First-principles data

substitutional N on the O site in amorphous In-Zn-O (In:Zn = 1:3), at an O site originally bonded to Zn at 1.97 Å, Zn at 1.99 Å, Zn at 2.06 Å, In at 2.22 Å / HSE06 (relaxed in HSE06) (remark: a learned potential made the glass; not checked against measurements, and a related check on crystals missed; one site in one model) / defect correlation energy U_eff: -0.22 eV
extra H atom at an interstitial site near the amorphous ZrO₂/amorphous SiO₂ interface, 4.6 Å into the amorphous ZrO2 from interface 1, bonded to 1 O at charge +1, bonded to 3 Zr at charge -1 / TASK (remark: one site in one model; the H stays a proton, with its electrons on the stack's own atoms; its depth differs with its charge; the same calculation in HSE06 missed its lab check) / effective electron correlation energy, U_eff, of the defect in charge state 0: -2.97 eV